[r2SCAN on r2SCAN+rVV10 geometries] clean rutile TiO2(110) surface, surface Ti atom (bonded to 5 O, and to N of the adsorbate; 0.9 Å below the adsorbate-free surface's top heavy atom) beside reacted Hf(NMe2)4 (split into C6H18HfN3 (on O and Ti) and C2H6N (on Ti)), surface coverage 0.87 nm⁻² (remark: other products may be lower; less sure, as electrons probably drifted into a level that the hole pulls down): Bader charge on core-ionised Ti, counting the hole's positive charge = 2.01 e